Calculated properties

| formula | symmetry | case | theory | result |
|---|---|---|---|---|
| W₄Se₅Te₃ | P3m1 | biaxial ε∥ = -1%, (0001) plane | LDA | elastic strain energy 2.950 meV/atom; average in-plane stress (σxx + σyy)/2 (tensile > 0) -2.244 GPa |
| CdSn₅O₆ | - | two-dimensional (2D) nanosheet, biaxially strained in plane by -0.8% | GGA-PBEsol | elastic strain energy 1.120 meV/atom; average in-plane stress (tensile positive) -0.454 N/m |
| stannite-type Cu₂HgSnSe₄ | - | biaxial ε∥ = -2%, (001) plane | r²SCAN | elastic strain energy 3.990 meV/atom; average in-plane stress (σxx + σyy)/2 (tensile > 0) -1.250 GPa |
| PtCuF₄ | Immm | uniaxial [100] strain of -1.5% | PET-OMat-S (machine-learned potential) | elastic strain energy 0.532 meV/atom; σ (uniaxial, tension positive) -0.818 GPa |